Calculated properties

formula & case & theory & remark & average Born effective charge of O along the a axis [e] & mean Born effective charge Z*$_{bb}$ of O [e] & mean O Born charge Z* parallel to the c axis [e] \\
\hline
perovskite-type BaTiO$_3$ co-doped on the Ti sublattice with 1 Sc and 1 Nb per 8 formula units & lowest arrangement found, stress-free, space group Cm, pseudocubic axes a ≤ b ≤ c & PBEsol on r²SCAN+rVV10 geometries & not checked against measurements & -3.02 & -3.02 & -2.86 \\